CrCo2(010) [Cmcm], 12.8 Å film | MEAM (force field) | surface energy σ: 1.94 J m⁻²
HfNbIn(110) [I4mm], 22.6 Å film | r2SCAN | surface energy σ: 1.79 J m⁻²